PBEsol gives a (010)-oriented surface of Ag₅Se₆Sn (C2/m) (11.6 Å film) a surface energy of 0.51 J/m2.
PBEsol predicts that a (100)-oriented surface of lanthanum diselenide (Immm) (6.4 Å film) has a surface energy of 0.80 J/m2.
PET-OMat-S (machine-learned potential) predicts that a (110)-oriented surface of Au₂MgSc (Fm3̄m) (11.7 Å film) has a surface energy of 1.01 J/m2.
HSE06 gives the (110) surface of Fe3RhCo2 (P4/mmm) (8.1 Å film) (remark: doubtful: it includes the strain energy of another functional's geometry) a surface energy of 2.43 J/m2.
optB88-vdW gives the (110) surface of Fe5CoPt4 (Pmmm) (8.6 Å film) (remark: doubtful: it includes the strain energy of another functional's geometry) a surface energy of 2.16 J/m2.
PET-OMat-S (machine-learned potential) predicts that a (110)-oriented surface of Mn₂PdPt (Pmmm) (8.9 Å film) (remark: not the ground state) has a surface energy of 1.27 J/m2.
r²SCAN+D4 predicts that a (100)-oriented surface of Br₅InNa₄ (I4/m) (4.8 Å film) has a surface energy of 0.25 J/m2.
SevenNet-l3i5 (machine-learned potential) gives a (001)-oriented surface of Co₂Sc₃Zr₂ (C2/m) (22.3 Å film) a surface energy of 0.92 J/m2.
MACE-MPA-0 (machine-learned potential) gives a (101̄0)-oriented surface of Nb₃Pt₂V₃ (R32) (6.1 Å film) a surface energy of 2.30 J/m2.
PET-OMat-S (machine-learned potential) predicts that a (110)-oriented surface of Mn₂SbTi (Fm3̄m) (8.5 Å film) has a surface energy of 1.54 J/m2.
PBEsol+SOC gives a (100)-oriented surface of neptunium diarsenide (P4/nmm) (9.8 Å film) a surface energy of 1.45 J/m2.
PBEsol gives the (101) surface of Zr5RuFe4 (P4/mmm) (6.2 Å film) a surface energy of 2.66 J/m2.
PET-OMat-S (machine-learned potential) gives a (101)-oriented surface of BaIn₂Te₄ (P4/nbm) (13.6 Å film) a surface energy of 0.34 J/m2.
HSE06 predicts that a (101̄0)-oriented surface of Al₆MnSi₂ (P6̄2m) (11.8 Å film) (remark: doubtful: it includes the strain energy of another functional's geometry) has a surface energy of 0.95 J/m2.
r2SCAN gives the (010) surface of ZnInGeAs3 (Cm) (6.1 Å film) a surface energy of 0.65 J/m2.
PET-MAD-S 1.6 (machine-learned potential) gives a (010)-oriented surface of Ca₂RuSi₂ (C2/m) (8.5 Å film) a surface energy of 1.29 J/m2.